Crystal; Case; Method; Remark; Initial-state chemical shift of the O 1s binding energy from its mean in the defect-free film [eV]; O 1s binding energy shift in the initial-state approximation, relative to the same atom without the defect [eV]
amorphous InGaZnO4 of low density (5.24 g/cm³); "O atom (bonded to 1 Ga and 3 Zn; 3.05 Å from the defect) at an O vacancy holding one H (charge -1; as H on metal; the missing O was bonded to 1 In, 1 Ga and 1 Zn; nearest metals Ga at 1.5 Å, Zn at 1.7 Å, In at 2.3 Å, Zn at 3.0 Å and Zn at 3.3 Å)"; r2SCAN meta-GGA; "not checked against measurements; a learned potential made the glass; it may ionize in a larger cell; metals trap two of the electrons, and in HSE06 such forms are almost never as stable as charge +1; without the cell's charged background, about 0.2 eV higher per unit of positive charge; with the core hole its sign may differ"; 0.15; -0.25
amorphous In-Ga oxide (In:Ga = 1:1); "O atom (bonded to 1 In and 2 Ga; 2.70 Å from the defect) at an O vacancy holding one H (charge -1; as H on metal; the missing O was bonded to 1 In and 2 Ga; nearest metals Ga at 2.0 Å, Ga at 2.2 Å, In at 2.3 Å, In at 2.8 Å and In at 3.5 Å)"; r2SCAN meta-GGA; "not checked against measurements; a learned potential made the glass; metals trap two of the electrons, and in HSE06 such forms are almost never as stable as charge +1; includes a lasting rearrangement of the glass; without the cell's charged background, about 0.2 eV higher per unit of positive charge; with the core hole its sign may differ"; -0.47; 0.01
a-GaZnO (Ga:Zn = 2:1); "O atom (bonded to 3 Ga; 3.05 Å from the defect) at interstitial H (charge +1; as a hydroxyl; nearest metals Ga at 2.4 Å, Ga at 2.6 Å, Zn at 2.6 Å, Ga at 2.6 Å and Zn at 3.2 Å)"; r2SCAN meta-GGA; "not checked against measurements; a learned potential made the glass; without the cell's charged background, about 0.2 eV higher per unit of positive charge; with the core hole its sign may differ"; 0.69; 0.27
a-InZnO (In:Zn = 1:2); "O atom (bonded to 1 In and 3 Zn; 3.99 Å from the defect) at interstitial H (charge -1; as H on metal; nearest metals Zn at 1.6 Å, In at 1.9 Å, Zn at 2.1 Å, Zn at 2.6 Å and Zn at 3.2 Å)"; r2SCAN meta-GGA; "not checked against measurements; a learned potential made the glass; usually not the lowest form at this charge; without the cell's charged background, about 0.2 eV higher per unit of positive charge; with the core hole its sign may differ"; -0.16; -0.05